We ran GGA-PBEsol on CuNaC2 (No. 123) (remark: doubtful) and found that its directionally averaged hole effective mass (harmonic mean) is 1.585 m_0.
We ran r²SCAN+rVV10 on WTe2 (No. 187) and found that its directionally averaged hole effective mass (harmonic mean) is 0.587 m_0.
When Ca2AgAu3Ge2S8 (P2) is calculated with r2SCAN meta-GGA, the directionally averaged hole effective mass (harmonic mean) is 0.564 m_0.
When ScGaSi2O7 (C2) is calculated with GGA-PBEsol, the directionally averaged hole effective mass (harmonic mean) is 2.093 m_0, the G_H is 70.95 GPa, the modulus of elasticity (Hill average) is 186.9 GPa, the highest phonon frequency at q = 0 for the cell used in the calculation is 1116 cm⁻¹, the ν_VRH is 0.317 and the isotropic aggregate V_P is 8.221 km/s.
We ran GGA-PBEsol on Hg2AgLi3Si2Se8 (No. 1) and found that its directionally averaged hole effective mass (harmonic mean) is 0.570 m_0 and its E_mix (ref. Li2HgSiSe4 and Ag2HgSiSe4, both Pmn21) is -0.572 meV atom⁻¹.
When ordered SnS0.5Se1.5 (No. 8) is calculated with HLE16, the directionally averaged hole effective mass (harmonic mean) is 0.734 m_0.
When ZnBeS2 (No. 31) is calculated with PBEsol+D3 (remark: doubtful), the directionally averaged hole effective mass (harmonic mean) is 0.700 m_0.
We ran WC on ZnLi2SiS2Te2 (No. 5) and found that its directionally averaged hole effective mass (harmonic mean) is 1.092 m_0.
When FeSi-type OsSi (No. 198) is calculated with DFT-LDA, the directionally averaged hole effective mass (harmonic mean) is 1.025 m_0.
When a sheet of ZrHfS2Se2 (No. 12) (5-layer stack) is calculated with optB88-vdW, the directionally averaged hole effective mass (harmonic mean) is 0.219 m_0.
We ran GGA-PBEsol on Cd3PbSe2Te2 (No. 25) (remark: doubtful) and found that its directionally averaged hole effective mass (harmonic mean) is 0.774 m_0.
We ran LMBJ on InAgCdMgS4 (No. 8) (remark: doubtful) and found that its directionally averaged hole effective mass (harmonic mean) is 1.234 m_0.
We ran DFT-LDA on ordered HfS1.6Se0.4 (No. 12) and found that its directionally averaged hole effective mass (harmonic mean) is 0.736 m_0.
When InGaSe2Te2 (P1) is calculated with HSE06 hybrid DFT (remark: doubtful), the directionally averaged hole effective mass (harmonic mean) is 0.415 m_0.
We ran DFT-LDA on a sheet of MoCu2Se4 (No. 121) (3-layer stack) and found that its directionally averaged hole effective mass (harmonic mean) is 0.722 m_0.
When ZrHfCl4Br4 (No. 3) is calculated with HSE06+D3(BJ) (remark: doubtful), the directionally averaged hole effective mass (harmonic mean) is 1.491 m_0.